{"compound": "BiBa6B3S12", "space_group": "P21/c, monoclinic", "method": "vdW-DF3-opt2", "formation energy [eV per atom]": -1.52}
{"compound": "full-Heusler VRu2Ge", "method": "optB86b-vdW", "formation energy [eV per atom]": -0.34}